Computed values

MoRh6Ga in P4/mmm, tetragonal by r²SCAN → E_form -0.33 eV atom⁻¹